Computed values

Within DFT-HSE06, Hg2CdO2 (C2/m) is found to have a calculated least direct gap of 1.63 eV.
Within r²SCAN+rVV10, KFe2P2 (I4/mmm) is found to have a largest atomic moment of 2.41 μB, a magnetisation of 0.00 T, a size of the spin polarisation at Fermi level of 0.0 % and a lead of parallel spins over the best other order of -183 meV per magnetic atom.
Within DFT-PBE, BaYb2Au2Sb2 (Immm) (no spin) is found to have a density of 9.22 g/cm³, a cohesive energy of 3.27 eV/atom and a states at Fermi level of 1.07 per eV per atom.
Rb2In4O7 (P-31m) was studied in DFT-r2SCAN, where its hole mass in the heaviest direction equals 4.82 mₑ, its density-of-states mass of the holes equals 10.62 mₑ, its holes' distance to the next band at their edge equals 0.00 eV and its holes' least distance to the next band, among the states near their edge equals 0.00 eV.
SrNi5P3 (Cmcm) was studied in DFT-r2SCAN, where its density equals 6.52 g/cm³, its energy above competing phases equals -20 meV/atom, its cohesive energy equals 4.68 eV/atom and its states at Fermi level equals 0.49 per eV per atom.
Within r²SCAN+U+rVV10 fit to orders, Monte Carlo, TlNiCl3 (Pm-3m) (transition: Néel) is found to have a Néel temperature by the fit to orders of 365 K. Experiment gives TlNiCl3 (P63/mmc) a Néel temperature of 13 K (magnetic susceptibility).
Cs5AuP2 (R-3m) was studied in r²SCAN+rVV10, where its density equals 5.21 g/cm³, its energy above competing phases equals -24 meV/atom and its cohesive energy equals 2.34 eV/atom.
wurtzite CuCl (P63mc) was studied in DFT-r2SCAN, where its density equals 4.28 g/cm³ and its cohesive energy equals 3.15 eV/atom. Experimentally, CuCl (F-43m) has a density of 4139 kg/m³ and a cohesive energy of 143 kcal/mol (four-coordinate structure).
Zr2Al (I4/mmm) was studied in DFT-PBEsol, where its formation energy equals -0.29 eV per atom.
Within r²SCAN+rVV10, Na2CoSiO4 (Pc) is found to have a calculated band gap of 2.10 eV.
Rb2NaAu3Bi2 (P21/m) was studied in r²SCAN+rVV10, where its density equals 8.22 g/cm³ and its cohesive energy equals 2.78 eV/atom.
Within DFT-r2SCAN, HfFeSb (F-43m) is found to have a volume of 19.1 Å³ per atom.
Within a fit to the RPA's screening (on r²SCAN's bands), Li3Al2H8(BH4) (C2) is found to have an inverse range of the screening of 1.13 Å⁻¹.
P2S3 (I213) (spin polarization neglected) was studied in DFT-r2SCAN, where its density equals 1.37 g/cm³ and its cohesive energy equals 3.23 eV/atom.
UFeAl (Cmcm) was studied in DFT-r2SCAN, where its volume equals 16.7 Å³ per atom.
Within DFT-r2SCAN, CdCrO3(SO4) (P21) is found to have a bulk modulus of 17 GPa.
Within DFT-HSE06, Cu2AlPSe4 (I-4) is found to have a calculated least direct gap of 1.15 eV.
Within r²SCAN+rVV10, NaCa3LaSb4 (P21) (spin polarization neglected) is found to have a calculated least direct gap of 0.47 eV.
Within DFT-r2SCAN, KCu4(PO4)3 (P-1) is found to have a magnetic moment of 0.00 μB per atom.
Within DFT-r2SCAN, LiFe6Ge6 (P6/mmm) is found to have a density of 7.31 g/cm³, an energy above competing phases of 2 meV/atom, a cohesive energy of 4.16 eV/atom and a states at Fermi level of 0.41 per eV per atom. In experiments on LiFe6Ge6 (hexagonal, P6/mmm), the density is 7.21 g/cm³ (directly measured, not X-ray density).
Within a test of r²SCAN's magnetic order (no splitting calculated), ZnFeCrO4 (P-4m2) is found to have a mean altermagnetic splitting in HSE06 of 0.000 eV.
Within DFT-r2SCAN, ZnS2O7 (P21/c) (no spin) is found to have a formation energy of -1.42 eV per atom.
Within r²SCAN+U, FeRuO4 (Cmmm) is found to have a density of 5.82 g/cm³ and a states at Fermi level of 0.127 per eV per atom.
NaCoPt2O6 (R3) was studied in DFT-r2SCAN, where its volume equals 13.2 Å³ per atom.
Co2Al3 (P-3m1) was studied in DFT-r2SCAN, where its density equals 4.93 g/cm³, its energy above competing phases equals 126 meV/atom, its cohesive energy equals 4.40 eV/atom and its states at Fermi level equals 0.70 per eV per atom.
Within DFT-PBE, Bi2SiO5 (Cmc21) is found to have a density of 7.49 g/cm³, an energy above competing phases of 17 meV/atom and a cohesive energy of 4.97 eV/atom.
Within DFT-HSE06, BaGaAlSe4 (I-4) is found to have a magnetic moment of 0.00 μB per atom.
Within DFT-r2SCAN, Sr5Zn4Ga6 (P-3m1) is found to have a density of 4.96 g/cm³, an energy above competing phases of 16 meV/atom, a cohesive energy of 2.57 eV/atom and a states at Fermi level of 0.47 per eV per atom.
SrCaSi2N4 (P21) was studied in DFT-r2SCAN, where its formation energy equals -1.37 eV per atom.
Within r²SCAN's harmonic phonons, Na2LiPO4 (Pc) is found to have a zero-point shift of the gap at a fixed lattice, with r2SCAN's phonons of -773 meV and a shift of the gap at 300 K at a fixed lattice, with r2SCAN's phonons of -995 meV.
Within DFT-r2SCAN, Ni3S2 (P3221) is found to have a formation energy of -0.30 eV per atom. In experiments on Ni3S2 (R32), the formation enthalpy is -202.9 kJ/mol (298 K).
β-GaO(OH) (Pmn21) was studied in r²SCAN+rVV10, where its magnetic moment equals 0.00 μB per atom.